| Compound | Case | Functional | Isotropic ¹⁴N hyperfine coupling a [MHz] | Axial ¹⁴N hyperfine coupling b (A∥ = a + 2b) [MHz] | Quadrupole coupling eQVzz/h of ¹⁴N [MHz] | Net spin on the atom (in its Voronoi cell) [electrons] |
|---|---|---|---|---|---|---|
| w-aluminum nitride | Au_Al center, charge +2, spin 1, about C3v symmetry, nucleus: N with 4 Al at 1.87 to 1.90 Å, 2.91 Å from the atom with the most spin, mean of 6 alike | DD-PBE0 on HSE06 geometries | 1.22 | 1.09 | 0.10 | 0.037 |